Simulation summary

[DFT-r2SCAN] WMoO3N in Pc: magnetization M = 0.0 μ_B/atom
[DFT-r2SCAN] LaPtBN in P4/nmm: magnetization M = 0.0 μ_B/atom